Calculated properties

compound	symmetry	method	remark	result
SmYBr3	C2/m	r2SCAN+rVV10	-	electron DOS mass m_de 4.5 mₑ; N_C (300 K) 2.4e+20 cm⁻³; ΔE to next CB 0.01 eV; hole effective mass m_h* 3.3 mₑ; density of states effective mass of holes 6.9 mₑ; effective DOS N_v (T = 300 K) 4.5e+20 cm⁻³
BaTm2S4	Pnma	r2SCAN+rVV10	4f levels left out	rate of change of the band gap with pressure -38.6 meV/GPa; calculated band-gap deformation potential dE_g/d ln V 2.72 eV; calculated hydrostatic deformation potential of the lowest direct gap (dE/d ln V) 2.72 eV; K 70.5 GPa
La2AuGa	Amm2	DFT (r2SCAN)	metallic, and in good metals electrons carry most of the heat	bulk-to-shear modulus ratio 3.95; longitudinal elastic wave velocity (v_l) 3.07 km/s; transverse wave speed c_T 1.34 km/s; v_m 1.51 km/s; Debye temperature T_D 148 K; lower limit of lattice thermal conductivity 0.35 W/(m K)
PdAu2Ga3	Pmc2_1	DFT (r2SCAN)	-	reflectance (λ = 450 nm) 67 %; reflectance (λ = 550 nm) 68 %; reflectance (λ = 633 nm) 66 %; reflectance (λ = 650 nm) 65 %
CuCoTe4	C2/m	DFT (r2SCAN)	-	ρλ figure of merit along the worst transport axis 38.4 ×10⁻¹⁶ Ω m²
Sc4PdZn3	P4/mmm	DFT (r2SCAN)	-	lightness in the CIE L*a*b* color space 73; a* (CIELAB colour) 3; color parameter b* 5; CIELAB chroma C* 6
EuIn2As2	P6_3/mmc	r2SCAN+rVV10	-	volume-specific absorption cross-section σ_abs/V of a small sphere in H₂O (400–700 nm) 4.5 μm²/μm³; volume-specific absorption cross-section σ_abs/V of a small sphere in H₂O (700–1350 nm) 2.8 μm²/μm³
Ba2CuNpS5	Cmc2_1	r2SCAN+rVV10 shifted to the HSE06 gap	-	static index of refraction (electronic only) 3.07; clamped-ion dielectric permittivity ε(∞) 9.41; n(589 nm) 2.35; birefringence Δn at long wavelengths 0.381; birefringence Δn at 589 nm 0.298; photon energy at which the direct absorption coefficient reaches 1 μm⁻¹ 0.80 eV